| Crystal | Space group | System | Method | Remark | Result |
|---|---|---|---|---|---|
| SrBaHf2O6 | P4/mmm | - | WC | - | mean atomic volume 14 A^3/atom |
| cubic zirconium nitride | - | uniaxial strain ε = -1.6% along [110] | DFT (PBEsol) | without LO-TO splitting | highest Γ-point phonon frequency 513 1/cm |